{"compound": "CaGe", "space_group": "Cmcm", "system": "gap: HSE06, wavelength: 300, period: 100, width: 30, height: 150", "method": "Meep, on r2SCAN", "wire grid's extinction ratio at 300 nm [dB]": 28.2, "wire grid's transmittance at 300 nm [%]": 56}